Simulation summary

TiSi3TaC5 (P3m1), substitutional Mo impurity at the Ta site (MoTa), 1 in 4 by HSE06 -> DOS within ~0.4 eV of EF 0.135 states/eV per atom
nickel diselenide (P-3m1), 2D form, 1 layer by TASK -> ionisation energy 5.04 eV
Al7CuY2 (P4mm) by r2SCAN -> cell parameter a 4.142 Å, c-axis length 10.98 Å
Ca2Mg3Ag (P63/mmc), (10-10) surface, 15.8 Å film by r2SCAN -> DOS within ~0.2 eV of EF 0.696 states/eV per atom
Sn6AuPd8 (R-3), substitutional Zn impurity at the Pd site (ZnPd) (12-fold site), 1 in 16 by r2SCAN+SOC -> DOS within ~0.4 eV of EF 0.333 states/eV per atom
LiO2 (Pbca), (001) surface, 3.7 Å film by vdW-DF-cx (remark: doubtful: it includes the strain energy of another functional's geometry) -> E_surf 0.46 J m⁻²
In2S (P31m), (10-10) surface, 17.1 Å film by r2SCAN -> electron affinity χ 4.01 eV
Hf3Ge2 (P4/mbm), W substituting for Ge, 1 in 12 by rev-vdW-DF2 -> DOS within ~0.4 eV of EF 0.625 states/eV per atom
Ga2PdIrLa (P4/nmm), (100)-oriented surface, 4.3 Å film by r2SCAN -> work function φ 3.46 eV
VNiGa (P-6m2), (11-20) surface, 6.1 Å film by MACE-MPA-0 (machine-learned potential) -> E_surf 1.82 J m⁻²
Hf5In (P-62m), (10-10) surface, 18.8 Å film by BEEF-vdW -> work function φ 3.52 eV
Mg5Sc3 (I4/mmm) by LDA -> DOS within ~0.2 eV of EF 0.941 states/eV per atom
BiZnTi, (001)-cut slab, about 14 Å thick ({001} on the underlying tetragonal axes), with Sb for the outermost Bi by HSE03+SOC -> DOS within ~0.2 eV of EF 0.489 states/eV per atom
LiAgScAlSe4 (I-4) by vdW-DF-cx -> C44 11.55 GPa, highest phonon frequency at q = 0 for the cell used in the calculation 356.1 cm^-1, isotropic Poisson ratio (VRH) 0.401, polycrystalline longitudinal elastic wave velocity vl 3.621 km/s, shear sound speed (polycrystalline) 1.473 km/s, ΘD (elastic) 169.0 K
SnSrO2 (Pmmn) by r2SCAN -> calculated bandgap 1.36 eV
ordered Ba0.5Sr0.5Al2O4 (P-31m), neutral Ba self-interstitial (Ba_i), 42-atom cell, from the pure elements by HSE06 -> formation energy 6.13 eV
TiHf2O6 (P4_2/mnm), (001)-oriented surface, 14.0 Å film by r2SCAN -> ionisation energy 4.93 eV
Sn2InY2 (P4/mbm) by r2SCAN -> E_form -0.67 eV atom⁻¹
In3VO6 (R3) by MACE-MPA-0 (machine-learned potential) -> bulk elastic modulus 160 GPa
NpNa4O5 (I4/m) by MS-PBEl -> largest on-site spin moment 1.128 μ_B
cubic trihafnium tetranitride by vdW-DF-cx -> calculated max. energy gap near EF 0.978 eV, calculated E_gap (HOMO-LUMO) 0.978 eV; vs experiment: band gap = 1.8 eV (cubic Th3P4 type, nearly direct; spectroscopy combined with theory, soft X-ray spectroscopy)
Ga8PAs7 (Fmm2) by HSE06 -> calculated max. energy gap near EF 1.535 eV, calculated E_gap (HOMO-LUMO) 1.535 eV
FePtCu2 (P4mm) by MACE-MPA-0 (machine-learned potential) (remark: without LO-TO splitting) -> top zone-centre optical mode 228 cm^-1
BiCa (P4/mmm), neutral Bi self-interstitial (Bi_i), 32-atom cell by r2SCAN+D3(BJ)-ATM+SOC -> DOS within ~0.4 eV of EF 0.303 states/eV per atom